Cu in #225, substitutional-interstitial Ge-O pair (Ge on the Cu site), supercell: 108 sites, separation: 1.82 Å, shared host neighbors: none, Cu neighbors of O: 3
functional: DFT (r2SCAN)
minimum O-Cu distance: 1.89 angstrom